Simulation summary

Task: estimate the SevenNet-0 (machine-learned potential) result for C15 HfV2 (space group Fd-3m) (-1% biaxial strain in the (001) plane).
Answer: energy relative to the unstrained structure 0.799 meV per atom and mean in-plane stress σ_∥ (positive = tensile) -0.762 GPa

Q: What does MACE-MPA-0 (machine-learned potential) give for Ga5AlN6 (space group P3m1, no. 156) (+2.4% biaxial strain parallel to (0001))?
A: The energy relative to the unstrained structure is 15.88 meV per atom and the mean in-plane stress σ_∥ (positive = tensile) is 8.891 GPa.

Task: estimate the optB88-vdW result for NaNbN2 (space group R-3m, no. 166) (uniaxially strained by +1% along [1-100]).
Answer: energy relative to the unstrained structure 1.363 meV per atom and σ_uniaxial (tensile > 0) 3.590 GPa

Q: What does GGA-PBEsol give for Mg2ZnO3 (space group P-3m1, no. 164) (-1.5% uniaxial deformation along [0001], cell otherwise fixed)?
A: The energy relative to the unstrained structure is 2.416 meV per atom and the σ_uniaxial (tensile > 0) is -5.060 GPa.

Task: estimate the r²SCAN result for a nanosheet of SnSiS2Se2 (+6% in-plane biaxial strain).
Answer: energy relative to the unstrained structure 79.06 meV per atom and average in-plane stress (tensile positive) 4.965 N/m

Q: What does PET-OMAD-S (machine-learned potential) give for Lu2ScAlO6 (space group R-3) (+0.75% shear strain between [1-100] and [0001])?
A: The energy relative to the unstrained structure is 0.087 meV per atom and the shear component of the stress tensor is 0.377 GPa.

Q: What does MS2 give for WZ gallium(III) arsenide (+3% biaxial strain parallel to (0001))?
A: The energy relative to the unstrained structure is 20.98 meV per atom and the mean in-plane stress σ_∥ (positive = tensile) is 4.611 GPa.

Task: estimate the PET-OMat-S (machine-learned potential) result for Mg2CeLa (space group Fm-3m, no. 225) (-0.5% biaxial strain parallel to (001)).
Answer: energy relative to the unstrained structure 0.120 meV per atom and mean in-plane stress σ_∥ (positive = tensile) -0.126 GPa

Q: What does PET-OMat-S (machine-learned potential) give for Sn3Sb2 (space group Pn-3m) (+1% biaxial strain in the (001) plane)?
A: The energy relative to the unstrained structure is 0.714 meV per atom and the mean in-plane stress σ_∥ (positive = tensile) is 0.241 GPa.

Q: What does SevenNet-0+D3(BJ) (machine-learned potential) give for a nanosheet of CdCl2 (cadmium(II) chloride) (uniaxial strain ε_yy = +1%, y in-plane and ⊥ shortest lattice vector)?
A: The energy relative to the unstrained structure is 0.334 meV per atom and the uniaxial stress as force per unit width (positive for tension) is 0.248 N/m.

Task: estimate the r²SCAN result for MgZnO2 (space group Cm) (+4.5% shear strain between [100] and [010]).
Answer: energy relative to the unstrained structure 3.379 meV per atom and shear component of the stress tensor 2.088 GPa

Task: estimate the PET-OMat-S (machine-learned potential) result for ordered Zr0.5Ti0.5O2 (space group P2/c, no. 13) (+1.2% biaxial strain parallel to (001)).
Answer: energy relative to the unstrained structure 2.824 meV per atom and mean in-plane stress σ_∥ (positive = tensile) 2.918 GPa

Task: estimate the SevenNet-l3i5 (machine-learned potential) result for LiCoF4 (space group P21/c, no. 14) (uniaxially strained by -2% along [010]).
Answer: energy relative to the unstrained structure 0.440 meV per atom and σ_uniaxial (tensile > 0) -0.633 GPa

Q: What does PET-OMat-S (machine-learned potential) give for BaZn2Sn2 (space group P4/nmm) (+1% biaxial strain in the (001) plane)?
A: The energy relative to the unstrained structure is 0.935 meV per atom and the mean in-plane stress σ_∥ (positive = tensile) is 0.585 GPa.

Task: estimate the Stillinger-Weber (force field) result for 8H-ZnS (space group P63mc) (+1.6% biaxial strain in the (0001) plane).
Answer: energy relative to the unstrained structure 2.930 meV per atom and mean in-plane stress σ_∥ (positive = tensile) 1.479 GPa

Q: What does r²SCAN give for ordered GeS0.25Se1.75 (space group C2, no. 5) (+1.5% biaxial strain parallel to (010))?
A: The energy relative to the unstrained structure is 2.030 meV per atom and the mean in-plane stress σ_∥ (positive = tensile) is 0.757 GPa.

Task: estimate the GFN1-xTB (tight binding) result for In4GaP2As3 (space group R3m, no. 160) (-0.5% biaxial strain parallel to (11-20)).
Answer: energy relative to the unstrained structure 0.341 meV per atom and mean in-plane stress σ_∥ (positive = tensile) -0.418 GPa

Q: What does MEAM (force field) give for NiMn (space group P4/mmm, no. 123) (uniaxially strained by -1.5% along [001])?
A: The energy relative to the unstrained structure is 0.918 meV per atom and the σ_uniaxial (tensile > 0) is -1.654 GPa.

Task: estimate the PET-OMat-S (machine-learned potential) result for ordered Ta0.4Nb0.6N (space group P-6m2, no. 187) ((0001) plane strained biaxially by +1.6%, remaining dimensions unchanged).
Answer: energy relative to the unstrained structure 13.34 meV per atom and mean in-plane stress σ_∥ (positive = tensile) 11.65 GPa

Q: What does GGA-PBE give for Zn2As3I (space group C2/c, no. 15) (uniaxially strained by -1.5% along [010])?
A: The energy relative to the unstrained structure is 1.167 meV per atom and the σ_uniaxial (tensile > 0) is -0.959 GPa.

Task: estimate the GGA-PBE result for Ag11CuSn4 (space group Pmm2) (-2.4% biaxial strain in the (001) plane) (remark: doubtful).
Answer: energy relative to the unstrained structure 8.170 meV per atom

Task: estimate the PET-OMAD-S (machine-learned potential) result for GaAlP2 (space group P-4m2) (+2.4% biaxial strain in the (110) plane, other dimensions held).
Answer: energy relative to the unstrained structure 12.57 meV per atom and mean in-plane stress σ_∥ (positive = tensile) 3.942 GPa

Task: estimate the GFN1-xTB (tight binding) result for InGaP2 (space group P3m1) (+1.6% biaxial strain in the (0001) plane).
Answer: energy relative to the unstrained structure 5.257 meV per atom and mean in-plane stress σ_∥ (positive = tensile) 2.151 GPa

Task: estimate the rigid-ion Morse (force field) result for Mg2TiSnO6 (space group R3, no. 146) (-1.2% biaxial strain parallel to (10-10)).
Answer: energy relative to the unstrained structure 2.882 meV per atom and mean in-plane stress σ_∥ (positive = tensile) -3.529 GPa

Q: What does rev-vdW-DF2 give for MoSTe (space group R3m, no. 160) (-0.8% biaxial strain parallel to (0001))?
A: The energy relative to the unstrained structure is 1.851 meV per atom and the mean in-plane stress σ_∥ (positive = tensile) is -1.644 GPa.

Task: estimate the DFT-LDA result for K3Cu3As2 (space group R-3m, no. 166) (+3% biaxial strain parallel to (0001)).
Answer: energy relative to the unstrained structure 6.422 meV per atom and mean in-plane stress σ_∥ (positive = tensile) 1.427 GPa

Task: estimate the PET-OMat-S (machine-learned potential) result for MnFePt6 (space group P4/mmm, no. 123) (uniaxially strained by +0.5% along [110]).
Answer: energy relative to the unstrained structure 0.237 meV per atom and σ_uniaxial (tensile > 0) 1.003 GPa

Task: estimate the GFN1-xTB (tight binding) result for a sheet of PtSSe (+1.5% biaxial strain in its plane).
Answer: energy relative to the unstrained structure 3.955 meV per atom and average in-plane stress (tensile positive) 1.063 N/m

Q: What does PET-OMat-S (machine-learned potential) give for HfZrNbN3 (space group P-3m1, no. 164) (+1.5% biaxial strain parallel to (0001))?
A: The energy relative to the unstrained structure is 5.989 meV per atom and the mean in-plane stress σ_∥ (positive = tensile) is 5.594 GPa.

Task: estimate the GGA-PBEsol result for monoclinic cadmium orthotellurate ((001) plane strained biaxially by +2%, remaining dimensions unchanged) (remark: doubtful).
Answer: energy relative to the unstrained structure 9.210 meV per atom

Q: What does PET-OMat-S (machine-learned potential) give for Ta4WMo3N8 (space group C2/m, no. 12) (+1.5% biaxial strain parallel to (010))?
A: The energy relative to the unstrained structure is 9.884 meV per atom and the mean in-plane stress σ_∥ (positive = tensile) is 9.929 GPa.

Q: What does EAM (force field) give for NiAgCu4Al2 (space group R3m, no. 160) (+1.6% uniaxial deformation along [11-20], cell otherwise fixed)?
A: The energy relative to the unstrained structure is 1.745 meV per atom and the σ_uniaxial (tensile > 0) is 2.462 GPa.